Calculated properties

Formula; Space group; Theory; Bulk modulus [GPa]
Sn₃CO₈; C2, #5; DFT (PBEsol); 115